According to an optimally tuned hybrid with spin-orbit coupling, BiAl7Ge8O28 (P1) has a computed band gap of 6.47 eV.

At the the study of a defect in HSE06 (with r2SCAN's lattice and size correction) level, the Cr_{Bi} defect in Bi₂MoO₆ (Aea2, #41) shows a defect's donor level by HSE06, below the conduction-band bottom of 1.91 eV, a defect's acceptor level by HSE06, above the valence-band top of 3.05 eV and a defect's deepest level by HSE06, from the nearer band edge of 1.49 eV.

At the r2SCAN meta-GGA level, Ca₇MgNb₈F₄₈ (P1̄, #2) (remark: the magnetic order is undecided) shows a largest atomic moment of 0.49 μB, a magnetisation of 0.09 T and a lead of parallel spins over the best other order of 0.0 meV per magnetic atom.

According to r2SCAN+rVV10, Ag₈Sn₃WTe₄S₈(001) surface (Cm, #8) has a surface energy of 0.44 J/m².

At the r2SCAN meta-GGA level, Ni₂Si(114) surface (I4/mmm, #139) (spin polarisation off) shows a surface energy of 1.66 J/m².

At the r2SCAN meta-GGA level, Ti₆GaSb(100) surface (Amm2, #38) shows a surface energy of 1.66 J/m².

At the HSEsol level, Na₅YO₄ (Pbca, #61) shows a volume of 15.4 Å³ per atom.

According to the study of doping limits (r2SCAN+rVV10, against HSE06's band edges), Mg₂Cd₂Te₃Se (Cm, #8) has a p-type doping limit above the valence-band top of 0.06 eV and a n-type doping limit below the conduction-band bottom of -0.135 eV.